{"compound": "Mg at the Σ11 (113)[1-10] symmetric tilt grain boundary in fcc Cu", "system": "1.18 solute atoms/nm²", "method": "DFT (r2SCAN)", "remark": "this method missed its lab check", "strongest-binding-site segregation energy, relative to the most stable site in bulk Cu (negative if bound) [eV]": -0.24}